First-principles data

an O vacancy near the SiO2/Si(001) interface (model 2) (0.2 Å into the amorphous SiO2 from interface 1, at a site bonded to 2 Si) was studied in HSE (remark: one site in one model; one charge is only metastable; not converged with the cell's size; this method missed its lab check), where its transition level above valence band of Si (+2/+1) equals -0.23 eV, its transition level below conduction band of Si (+2/+1) equals 1.35 eV, its transition level above valence band of amorphous SiO2 (+2/+1) equals 3.54 eV, its transition level below conduction band of amorphous SiO2 (+2/+1) equals 3.94 eV, its transition level above valence band of Si (+2/0) equals -1.12 eV and its transition level below conduction band of Si (+2/0) equals 2.25 eV.
Within TASK, H interstitial close to the Si(001)/Si3N4 interface (1.0 Å into the Si from interface 1, bonded to 1 N at charge +1, bonded to 1 Si at charge -1) (remark: one site in one model; a metastable level in HSE06; the same calculation in HSE06 missed its lab check) is found to have a transition level above valence band of Si (+1/0) of 0.74 eV and a transition level above valence band of Si (0/-1) of 0.23 eV.
interstitial H near the interface of Si4O5N2 on Si(001) (1.3 Å into the Si from interface 1, bonded to 1 Si at charge +1, bonded to 1 Si at charge -1) was studied in r²SCAN (remark: one site in one model; one charge is only metastable; includes a wider rearrangement of the stack; a lower state of another sort isn't counted; not converged with the cell's size; its depth differs with its charge; the same calculation in HSE06 missed its lab check), where its transition level above valence band of Si (0/-1) equals -0.44 eV.
Within TASK, near-interface Si dangling bond (back bonds: 2 Si, 1 O) in HfO2 on Si(001) (0.6 Å into the Si from interface 2, the lower (001) face of Si against HfO2) (remark: one site in one model; one charge is only metastable; the same calculation in HSE06 failed its lab check) is found to have a transition level above valence band of Si (+1/0) of -0.09 eV.
Within r²SCAN, interstitial H near the interface of HfO2/SiO2 on Si(001) (6.5 Å into the Si from interface 1, the upper (001) face of Si against SiO2, bonded to 2 Si at charge +1, bonded to 1 Si at charge -1) (remark: one site in one model; its depth differs with its charge; the same calculation in HSE06 missed its lab check) is found to have a transition level above valence band of Si (+1/-1) of 0.57 eV.